- tetragonal Zn<sub>2</sub>GeSe<sub>4</sub> (I-4), (001) slab, slab: large: the study of adsorption in HSE06 (starting from r²SCAN's structures) energy of adsorption of CO from the Heyd–Scuseria–Ernzerhof (HSE06) functional -0.29 eV
- cubic NaUF<sub>6</sub> (sodium uranium fluoride) (Fm-3m), (100) slab: the study of adsorption in HSE06 (starting from r²SCAN+rVV10's structures) energy of adsorption of CO from the Heyd–Scuseria–Ernzerhof (HSE06) functional -0.10 eV
- tetragonal LaRhPdGe<sub>2</sub> (lanthanum rhodium palladium germanide) (I-4m2), (103) slab: the study of adsorption in HSE06 (starting from r²SCAN's structures) energy of adsorption of CO from the Heyd–Scuseria–Ernzerhof (HSE06) functional -1.234 eV
- rhombohedral Ge<sub>3</sub>Te<sub>4</sub> (R-3m), (01-111) slab: the study of adsorption in HSE06 (starting from r²SCAN+rVV10's structures) energy of adsorption of CO from the Heyd–Scuseria–Ernzerhof (HSE06) functional 0.00 eV